Simulation summary

1T-GeS2 (space group No. 164), (0001) facet by r²SCAN+rVV10 -> ionization potential 6.70 eV